Calculated properties

Calculations on SrAs2O6 (P-31m) with hybrid DFT (HSE06) yield a calculated smallest direct gap of 5.87 eV. With HSEsol, we obtain for orthorhombic Ba2CdAsP (Cmc21, orthorhombic) a calculated band gap of 1.1 eV. Calculations on tetragonal Cu2AlBS4 (I-4, tetragonal) with r2SCAN's bands fitted to HSE06's (with spin-orbit coupling) yield a HSE06+SOC band gap of the bands used of 2.99 eV. With hybrid DFT (HSE06), we obtain for monoclinic Tl2CeAg2S4 (thallium cerium silver sulfide) (C2/m, monoclinic) a volume of 25 Å³ per atom.